{"compound": "gaseous InMe(SiH3)", "system": "name: methyl(silyl)indium", "method": "ωB97M-V//ωB97X-D3(BJ)", "remark": "not checked against measurements", "vertical ionization energy [eV]": 6.80, "adiabatic ionization energy [eV]": 5.88, "vertical electron affinity [eV]": 1.03, "adiabatic electron affinity [eV]": 1.63, "anion vertical detachment energy [eV]": 1.99}